DFT results

When Ba8NiCu2 (C2/m) is calculated with r2SCAN+rVV10, the N(EF) is 0.73 per eV per atom.
We ran r2SCAN on Rh4AsP (R-3m, #166) and found that its N(EF) is 0.32 per eV per atom.
When Sc3AgC (R-3c, #167) is calculated with r2SCAN, the N(EF) is 0.91 per eV per atom.
We ran r2SCAN+rVV10 on Y3BiSb2 (Immm, #71) and found that its N(EF) is 0.11 per eV per atom.
We ran r2SCAN on ZnGa2 (I4/mmm, #139) and found that its N(EF) is 0.35 per eV per atom.
When Li4Sc3PaS8 (R-3m, #166) is calculated with r2SCAN, the N(EF) is 0.39 per eV per atom.
When Ca5Ir2 (C2/c, #15) is calculated with r2SCAN, the N(EF) is 0.39 per eV per atom.
When Sr2LaSi4 (Immm, #71) is calculated with r2SCAN, the N(EF) is 0.48 per eV per atom.
We ran r2SCAN on CrNiPt2 (P4/mmm, #123) and found that its N(EF) is 0.75 per eV per atom.
We ran r2SCAN on Sr2Ag4Zn5 (Fmmm, #69) and found that its N(EF) is 0.49 per eV per atom.
We ran r2SCAN on Ti2Ni12P7 (P-6, #174) and found that its N(EF) is 0.40 per eV per atom.
When BaAu3Si (R3m, #160) is calculated with r2SCAN, the N(EF) is 0.29 per eV per atom.
We ran r2SCAN on La3Ru2In3 (C2/m, #12) and found that its N(EF) is 0.50 per eV per atom.
We ran r2SCAN+rVV10 on Mn2CrTe6 (P-31m, #162) and found that its N(EF) is 0.26 per eV per atom.
We ran r2SCAN+rVV10 on SrAg2BiSb (P4/nmm, #129) and found that its N(EF) is 0.24 per eV per atom.
We ran r2SCAN+rVV10 on AuGa2Te4 (P-42m, #111) and found that its N(EF) is 0.45 per eV per atom.
When CoIr3Ga4 (I4/mmm, #139) is calculated with r2SCAN, the N(EF) is 0.25 per eV per atom.
When MgMnAu2 (P4/mmm, #123) is calculated with r2SCAN, the N(EF) is 0.35 per eV per atom.
We ran r2SCAN on ScHf2Co3 (P-3m1, #164) and found that its N(EF) is 0.40 per eV per atom.
We ran r2SCAN on CuTaNbTe4 (Pm) and found that its N(EF) is 0.43 per eV per atom.
We ran r2SCAN on Ca3Ga3Si (C2/m, #12) and found that its N(EF) is 0.52 per eV per atom.
When ZrMo5 (C2/m, #12) is calculated with r2SCAN, the N(EF) is 0.49 per eV per atom.
We ran r2SCAN on Ti2CoPd (P4/mmm) and found that its N(EF) is 0.98 per eV per atom.
When Sc2Fe17C2 (C2/m, #12) is calculated with r2SCAN, the N(EF) is 0.41 per eV per atom.